{"compound": "RhAl", "space_group": "Pm-3m", "system": "neutral missing aluminum atom, reference state for the removed atom: pure Al", "method": "r2SCAN", "remark": "not checked against measurements", "energy of formation [eV]": 2.05}
{"compound": "RuSi", "space_group": "Pm-3m", "system": "neutral Ru vacancy, removed Ru referred to the pure element", "method": "PBEsol on rescaled r²SCAN geometries", "remark": "not checked against measurements", "energy of formation [eV]": 2.04}
{"compound": "ZrN", "space_group": "Fm-3m", "system": "neutral missing zirconium atom, reference state for the removed atom: pure Zr", "method": "PBEsol on rescaled r²SCAN geometries", "remark": "not checked against measurements", "energy of formation [eV]": 3.32}
{"compound": "ZrB2", "space_group": "P6/mmm", "system": "neutral missing zirconium atom, reference state for the removed atom: pure Zr", "method": "RPBE on rescaled r²SCAN geometries", "remark": "not checked against measurements", "energy of formation [eV]": 5.00}
{"compound": "Nb2N", "space_group": "P-31m", "system": "neutral missing niobium atom, reference state for the removed atom: pure Nb", "method": "PBEsol on rescaled r²SCAN geometries", "remark": "not checked against measurements", "energy of formation [eV]": 3.19}
{"compound": "TiAlN2", "space_group": "I4_1/amd", "system": "neutral missing nitrogen atom, reference state for the removed atom: pure N", "method": "PBEsol on rescaled r²SCAN geometries", "remark": "not checked against measurements", "energy of formation [eV]": 3.82}
{"compound": "Ta2C", "space_group": "P-3m1", "system": "neutral missing carbon atom, reference state for the removed atom: pure C", "method": "PBEsol on rescaled r²SCAN geometries", "remark": "not checked against measurements", "energy of formation [eV]": 3.43}
{"compound": "Ti2AlN", "space_group": "P6_3/mmc", "system": "neutral missing titanium atom, reference state for the removed atom: pure Ti", "method": "RPBE on rescaled r²SCAN geometries", "remark": "not checked against measurements", "energy of formation [eV]": 3.25}
{"compound": "MoP", "space_group": "P-6m2", "system": "neutral Mo vacancy, removed Mo referred to the pure element", "method": "r²SCAN+rVV10 on rescaled r²SCAN geometries", "remark": "not checked against measurements", "energy of formation [eV]": 2.41}
{"compound": "TiSi", "space_group": "Pnma", "system": "neutral Si vacancy, removed Si referred to the pure element", "method": "RPBE on rescaled r²SCAN geometries", "remark": "not checked against measurements", "energy of formation [eV]": 2.55}
{"compound": "NbN", "space_group": "P-6m2", "system": "neutral missing nitrogen atom, reference state for the removed atom: pure N", "method": "r²SCAN+rVV10 on rescaled r²SCAN geometries", "remark": "not checked against measurements", "energy of formation [eV]": 4.84}
{"compound": "TaSi2", "space_group": "P6_222", "system": "neutral missing tantalum atom, reference state for the removed atom: pure Ta", "method": "r2SCAN", "remark": "not checked against measurements", "energy of formation [eV]": 3.37}
{"compound": "V2AlC", "space_group": "P6_3/mmc", "system": "neutral missing aluminum atom, reference state for the removed atom: pure Al", "method": "PBEsol on rescaled r²SCAN geometries", "remark": "not checked against measurements", "energy of formation [eV]": 2.99}
{"compound": "Mo3Al", "space_group": "Pm-3n", "system": "neutral missing molybdenum atom, reference state for the removed atom: pure Mo", "method": "r²SCAN+rVV10 on rescaled r²SCAN geometries", "remark": "not checked against measurements", "energy of formation [eV]": 3.47}
{"compound": "Ti2AlC", "space_group": "P63/mmc", "system": "neutral C vacancy, removed C referred to the pure element", "method": "r²SCAN+rVV10 on rescaled r²SCAN geometries", "remark": "not checked against measurements", "energy of formation [eV]": 3.40}
{"compound": "Ni2Al3", "space_group": "P-3m1", "system": "neutral missing nickel atom, reference state for the removed atom: pure Ni", "method": "r2SCAN", "remark": "not checked against measurements", "energy of formation [eV]": 2.14}
{"compound": "Al3Sc", "space_group": "Pm-3m", "system": "neutral missing aluminum atom, reference state for the removed atom: pure Al", "method": "r²SCAN+rVV10 on rescaled r²SCAN geometries", "remark": "not checked against measurements", "energy of formation [eV]": 1.59}
{"compound": "V2N", "space_group": "P-31m", "system": "neutral missing nitrogen atom, energetically preferred site on the N sublattice, atom removed to a reservoir of elemental nitrogen", "method": "RPBE on rescaled r²SCAN geometries", "remark": "not checked against measurements", "energy of formation [eV]": 2.86}
{"compound": "W2C", "space_group": "P-31m", "system": "neutral W vacancy, removed W referred to the pure element", "method": "r2SCAN", "remark": "not checked against measurements", "energy of formation [eV]": 1.37}
{"compound": "ScAl", "space_group": "Pm-3m", "system": "neutral missing scandium atom, reference state for the removed atom: pure Sc", "method": "PBEsol on rescaled r²SCAN geometries", "remark": "not checked against measurements", "energy of formation [eV]": 1.32}
{"compound": "TiB2", "space_group": "P6/mmm", "system": "neutral missing boron atom, reference state for the removed atom: pure B", "method": "r2SCAN", "remark": "not checked against measurements", "energy of formation [eV]": 3.24}
{"compound": "HfC", "space_group": "Fm-3m", "system": "neutral Hf vacancy, reconstructed, with host C displaced off the lattice sites, removed Hf referred to the pure element", "method": "r²SCAN+rVV10 on rescaled r²SCAN geometries", "remark": "not checked against measurements", "energy of formation [eV]": 9.48}
{"compound": "RuTi", "space_group": "Pm-3m", "system": "neutral missing ruthenium atom, reference state for the removed atom: pure Ru", "method": "RPBE on rescaled r²SCAN geometries", "remark": "not checked against measurements", "energy of formation [eV]": 2.50}
{"compound": "WC", "space_group": "P-6m2", "system": "neutral missing carbon atom, reference state for the removed atom: pure C", "method": "PBEsol on rescaled r²SCAN geometries", "remark": "not checked against measurements", "energy of formation [eV]": 2.61}